Computed values

Calculations on an H atom (neighbours In at 1.79 Å (which has 5 O), In at 1.92 Å (4 O); nearest O at 2.35 and 2.37 Å) at interstitial H (charge -1; as H on metal; nearest metals In at 1.8 Å, In at 1.9 Å, Zn at 2.6 Å, Ga at 2.8 Å and In at 3.4 Å) in a-InGaZnO<sub>4</sub> at a low density of 5.24 g/cm³ with LAK on r²SCAN geometries (remark: such values missed their lab check, which had only other elements; a learned potential made the glass; usually not the lowest form at this charge; includes a lasting rearrangement of the glass) yield a ²H quadrupolar coupling constant (C_Q) of 0.060 MHz and a quadrupolar asymmetry parameter η<sub>Q</sub> of 0.44.